Calculated properties

crystal  symmetry  system  method  surface energy per unit area [J/m²]
triclinic Sb$_{3}$AsS$_{4}$Br$_{3}$Cl  P1, no. 1  (10$\bar{1}$) surface plane  r2SCAN  0.07